Simulation summary

Formula; Case; Functional; Remark; Result
4H-silicon carbide; C vacancy adjacent to N on the C site (V_C–N_C), hk configuration on the C sublattice, M = 0 μB (q = +3) and 1 μB (q = +2), metastable geometry in the +2 charge state; r²SCAN; "the pair isn't bound at some charges; such values missed their lab check"; PL band width W(0 K) for electron capture by the +3 state 0.35 eV
monoclinic zirconia; N on the O site (N_O), O site with Zr coordination number 3 and average bond distance 2.09 Å, supercell moment 0 μB for charge +5, 1 μB for charge +4; DD-r2SCAN; "it has rearranged away from the named sites; such values missed their lab check"; PL band width W(0 K) for electron capture by the +5 state 0.64 eV
wurtzite aluminum nitride; Sb on the N site (Sb_N), spin magnetic moments of 0 and 1 μB in charge states +6 and +5, respectively; HISS; "one charge is never the lowest (negative U); an unsure charge correction; such values missed their lab check"; PL band width W(0 K) for electron capture by the +6 state 0.55 eV